compound	symmetry	method	result
PrYbS₃	Cmcm, no. 63	r2SCAN	M_tot (excl. Pr 4f) 0.00 μB per formula unit
Pr₃EuAl₄O₁₂	C2, no. 5	r2SCAN	M_tot (excl. Pr 4f) 6 μB per formula unit; μ0M excluding Pr 4f moments 0.33 T